Calculated properties

[r²SCAN] InMo₂C (R3m, rhombohedral): E_form = -0.05 eV atom⁻¹
[WC] MgAu2Se4 (I41/a) (remark: doubtful: it includes the strain energy of another functional's geometry): E_form = -0.37 eV atom⁻¹
[HSE] MoV (Fd3̄m, cubic): E_form = -0.11 eV atom⁻¹
[N12] NiNbTa (Cmmm, orthorhombic): E_form = -0.10 eV atom⁻¹
[r2SCAN+rVV10] WSnSSe3 (Pmn21): E_form = -0.29 eV atom⁻¹
[r2SCAN+rVV10] Tl₂MoNaF₆ (Fm3̄m, cubic): E_form = -2.49 eV atom⁻¹
[BLYP] Pd2AgSn2 (P3m1): E_form = -0.26 eV atom⁻¹
[PET-OMat-S (machine-learned potential)] Pt₄VMnZr₂ (Cmmm, orthorhombic): E_form = -0.72 eV atom⁻¹
[optB88-vdW] Mo₂VTa₂ (R3̄m, rhombohedral): E_form = -0.09 eV atom⁻¹
[SCAN+rVV10] TiZrHfS₆ (R3, rhombohedral): E_form = -1.74 eV atom⁻¹
[HSE] PbTiZrO₂ (Cmcm, orthorhombic) (remark: doubtful: the cell isn't fully relaxed): E_form = -2.07 eV atom⁻¹
[HSE] NbHf₃N₄ (I4/mmm, tetragonal): E_form = -1.59 eV atom⁻¹
[GGA-PBEsol] PtTa (Amm2, orthorhombic): E_form = -0.52 eV atom⁻¹
[PET-OMAD-S (machine-learned potential)] BiY₂SbS₆ (Pm, monoclinic): E_form = -1.23 eV atom⁻¹
[r²SCAN] Cu₅Ag (Cmmm, orthorhombic): E_form = 0.07 eV atom⁻¹
[r2SCAN+rVV10] SnAuNi₃Ag (R3m, rhombohedral): E_form = 0.13 eV atom⁻¹